First-principles data

Sc2NbWC3H (R3m) by r2SCAN → −ΔE for reaction with Mg(s) 0.00 eV per Mg atom, mass of Mg taken up in step 1 relative to initial sample mass 0.0 %
zirconium carbide (100)/nickel diantimonide (010) junction by r²SCAN+rVV10 → work per unit area to separate the interface into two free surfaces 1.35 J/m2, shortest nearest-neighbor distance across the interface 1.85 Å, work function of ZrC minus that of NiSb$_{2}$ -0.470 eV
trigonal silicon nitride (10$\bar{1}$0)/rhombohedral lanthanum aluminate (10$\bar{1}$4) junction by r²SCAN+rVV10 → work per unit area to separate the interface into two free surfaces 3.32 J/m2, shortest nearest-neighbor distance across the interface 1.65 Å, dipole potential step across the interface 3.25 eV
GaAs$_{1-x}$Sb$_{x}$ (x = 0.5)/aluminum arsenide heterostructure on In$_{0.043}$Ga$_{0.957}$As(110) by HSE06+SOC → conduction-band offset (AlAs minus GaAs$_{0.5}$Sb$_{0.5}$) 0.0549 eV, valence-band offset (GaAs$_{0.5}$Sb$_{0.5}$ minus AlAs) 1.24 eV, theoretical energy gap of GaAs$_{0.5}$Sb$_{0.5}$ 0.698 eV, theoretical energy gap of AlAs 1.99 eV
a-HfSiO$_{4}$ with a SrTi metal gate by r2SCAN (remark: a learned potential made the glass; this method failed a lab check: effective work function on HfO₂) → metal gate effective work function 3.58 eV
HfRu(100)/hafnium nitride (100) junction by r²SCAN+rVV10 → work per unit area to separate the interface into two free surfaces 5.62 J/m2, shortest nearest-neighbor distance across the interface 2.13 Å, work function of HfRu minus that of HfN 1.86 eV
Y$_{3}$Si$_{5}$ contact on cadmium selenide (10$\bar{1}$0) by r²SCAN with HSE06 band edges (remark: this method failed a lab check: a barrier's change between two contacts on one III–V crystal; this method failed a lab check: a barrier's change between two nitrides or other such compounds on Si or Ge) → Schottky barrier height for electrons -0.452 eV, Schottky barrier height for holes 1.87 eV
a-Al$_{2}$Hf$_{2}$O$_{7}$ deposited on gallium nitride by r²SCAN with hybrid band edges (remark: a learned potential made the glass; this method failed a lab check: barrier for electrons) → electron injection barrier 2.36 eV
tetragonal zirconia(100)/zinc orthostannate (100) [spinel (110)] junction by r²SCAN+rVV10 → work per unit area to separate the interface into two free surfaces 2.15 J/m2, shortest nearest-neighbor distance across the interface 1.93 Å, dipole potential step across the interface -2.06 eV
lead iodide (0001) [4H polytype]/hexagonal molybdenum ditelluride (0001) heterojunction by r²SCAN+rVV10 with HSE06 band edges → valence-band offset (PbI$_{2}$ minus MoTe$_{2}$) -1.39 eV, conduction-band offset (PbI$_{2}$ minus MoTe$_{2}$) -0.395 eV
TbHg(110)/zinc oxide (11$\bar{2}$0) junction by r²SCAN+rVV10 → shortest nearest-neighbor distance across the interface 2.13 Å, dipole potential step across the interface -0.853 eV
copper tantalum sulfide (100)/copper niobium sulfide (100) junction by r²SCAN+rVV10 → shortest nearest-neighbor distance across the interface 2.34 Å